Computed values

Compound & Space group & System & Functional & Remark & Result \\
\hline
Rh3S8 & R-3 & Se substituting for S (4-fold site), 1 in 24 & DFT-r2SCAN & - & density of states within about 0.4 eV of the Fermi energy 0.333 states/eV per atom \\
CoNi6Sb & P4/mmm & - & DFT-r2SCAN & - & density of states within about 0.4 eV of the Fermi energy 0.878 states/eV per atom; spin polarization ratio near the Fermi energy -61.16 %; highest spin moment of any atom 2.081 μB \\
ordered Fe$_3$Ga$_2$Si$_{2.5}$Ge$_{1.5}$ & Amm2 & - & optPBE-vdW & - & density of states within about 0.4 eV of the Fermi energy 0.406 states/eV per atom \\
ZrNb$_2$MoS$_8$ & Imm2 & - & rVV10 & doubtful & density of states within about 0.4 eV of the Fermi energy 0.589 states/eV per atom \\
PdCu$_2$Zn$_3$ & P4/mmm & - & optB88-vdW & - & density of states within about 0.4 eV of the Fermi energy 0.297 states/eV per atom \\
L12 Fe$_3$Ga & - & Co-for-Fe substitution, 1 of 24 replaced & DFT-r2SCAN & - & density of states within about 0.4 eV of the Fermi energy 0.440 states/eV per atom; spin polarization ratio near the Fermi energy -37.61 %; total spin moment per cell 57.5 μB; highest spin moment of any atom 2.618 μB \\
MgScTa & Fmm2 & - & DFT-PBEsol & doubtful: the average over energy may be far from the value at the Fermi level itself, and can even change the other way & density of states within about 0.4 eV of the Fermi energy 0.692 states/eV per atom \\
Y$_8$SiBi$_3$Te$_4$ & R-3m & - & MS1 & - & density of states within about 0.4 eV of the Fermi energy 0.345 states/eV per atom \\
La$_3$Ga$_4$Cl & I4/mcm & In-for-Ga substitution, 1 of 16 replaced & DFT-HSE06 & - & density of states within about 0.4 eV of the Fermi energy 0.281 states/eV per atom \\
Ca$_5$Au$_2$Sn & Fmmm & - & TM & - & density of states within about 0.4 eV of the Fermi energy 0.653 states/eV per atom \\
Y$_6$Co$_2$Zn & Immm & Ta-for-Y substitution (13-fold site), 1 of 24 replaced & SG4 & - & density of states within about 0.4 eV of the Fermi energy 1.019 states/eV per atom \\
YPtSi & Pnma & - & rev-vdW-DF2 & - & density of states within about 0.4 eV of the Fermi energy 0.414 states/eV per atom \\
cubic double perovskite Ba$_2$YMoO$_6$ & - & Sn-for-Mo substitution, 1 of 4 replaced & DFT-r2SCAN & - & density of states within about 0.4 eV of the Fermi energy 0.293 states/eV per atom \\
Y$_4$BiTe$_3$ & Cmmm & neutral Bi vacancy defect, 32-atom simulation cell & DFT-r2SCAN & - & density of states within about 0.4 eV of the Fermi energy 0.551 states/eV per atom \\
Ba$_2$PtZn$_2$ & C2/m & Pd-for-Pt substitution, 1 of 6 replaced & HSE03 & - & density of states within about 0.4 eV of the Fermi energy 0.588 states/eV per atom \\
Sr$_2$Cu$_3$Se$_2$O$_2$ & I4/mmm & - & DFT-r2SCAN & doubtful: a missing or small moment may come from starting with too little spin, or none & density of states within about 0.4 eV of the Fermi energy 0.271 states/eV per atom \\
Co2AlSi2 & P-3m1 & Mo substituting for Co, 1 in 12 & DFT-PBEsol & - & density of states within about 0.4 eV of the Fermi energy 0.410 states/eV per atom \\
TiTa$_3$Nb$_2$C$_3$ & P3m1 & neutral Nb-on-Ta antisite (site 3 of 3), 36-atom simulation cell & DFT-PBEsol & - & density of states within about 0.4 eV of the Fermi energy 0.540 states/eV per atom \\
MgTiCu$_4$ & F-43m & neutral Mg vacancy defect, 24-atom simulation cell & v2-sregTM & - & density of states within about 0.4 eV of the Fermi energy 0.706 states/eV per atom \\
SrLaIr & P2$_1$/m & - & DFT-r2SCAN & - & density of states within about 0.4 eV of the Fermi energy 0.545 states/eV per atom \\
Hf5Co2Sb & Fmmm & neutral Hf-on-Co antisite, 32-atom cell & DFT-HSE06 & - & density of states within about 0.4 eV of the Fermi energy 0.629 states/eV per atom \\
bcc Au & - & substitutional Ni atom, 6.25% Ni substitution & TPSS & - & density of states within about 0.4 eV of the Fermi energy 0.416 states/eV per atom \\
Pd$_5$HgSe & P4/mmm & neutral Hg vacancy defect, 28-atom simulation cell & DFT-HSE06 & - & density of states within about 0.4 eV of the Fermi energy 0.287 states/eV per atom \\
Zr$_2$InN & P2$_1$/m & O-for-N substitution, 1 of 8 replaced & HISS & - & density of states within about 0.4 eV of the Fermi energy 0.415 states/eV per atom \\